Task: estimate the PBEsol result for the (100) surface of YBO2Se [Cmc21] (11.2 Å film).
Answer: IP 5.18 eV